CH$_{3}$CHO(ads) → CH$_{2}$CHO(ads) + H(ads) on the Ru(0001) surface
functional: r²SCAN+rVV10//rev-vdW-DF2
remark: not checked against measurements
reaction energy (each species adsorbed separately): -0.63 eV

decomposition of surface-bound HCOOH to surface-bound HCOO and H on Mo(110) with 5.3 coadsorbed Br atoms per nm², A = 1.12 nm²
functional: r²SCAN+rVV10//rev-vdW-DF2
remark: not checked against measurements; the layer rearranges into a higher form than its reference, and a lower one may exist
reaction energy (each species adsorbed separately): -1.11 eV